| Formula | Case | Theory | Remark | Result |
|---|---|---|---|---|
| intermediate in the aqueous cleavage of the Si-C bond of Si(OH)3-CH3 (a cluster model of a low-k organosilicate) by F⁻ | 3 further explicit waters, etchant at 1 mol/L, associative path; at this point: adduct | ωB97M-V/SMD//B3LYP-D4 | - | WBI(Si–C_leaving) 0.75; charge of the central Si in Knizia's intrinsic atomic orbital scheme 1.82 e; charge of the departing C atom in the intrinsic atomic orbital basis -0.93 e; Si-F WBO (newly formed bond) 0.43 |
| reduced-density amorphous InGaZnO4 (ρ = 4.75 g cm⁻³) | O atom (bonded to 2 In and 1 Zn; 3.40 Å from the defect) at interstitial H (charge -1; as H on metal; nearest metals Zn at 1.7 Å, In at 1.8 Å, Zn at 2.9 Å, In at 3.2 Å and Ga at 3.3 Å) | HSE06 on r²SCAN geometries | such values missed their lab check; a learned potential made the glass; usually not the lowest form at this charge | C_Q (e²qQ/h) of ¹⁷O 5.43 MHz |
| clean Si0.25Ge0.75(001) 2x1 | reaction GeH4(g) → GeH3* + H* (dissociative adsorption) at the two atoms of one dimer (bare Si and bare Si), 2.51 nm² surface cell | r²SCAN+rVV10 | one random arrangement of the alloy | ZPE correction to the activation barrier, relative to the adsorbed state -0.03 eV; zero-point energy correction to the transition-state energy relative to the separated reactants 0.00 eV; change in zero-point energy on adsorption, before reaction 0.02 eV; zero-point energy correction to the reaction energy from the separated reactants to the product 0.05 eV |
| AlN (wurtzite), La content 33.3% of cation sites | (0001)-oriented film at -2% biaxial strain, single Al32La16N48 special quasirandom structure | r²SCAN+rVV10 | - | unit-cell volume per cation site 26.06 Å3; ratio of the c to the a lattice parameter 1.660; mean internal coordinate u 0.3758; average biaxial film stress σf (compressive negative) -4.9 GPa |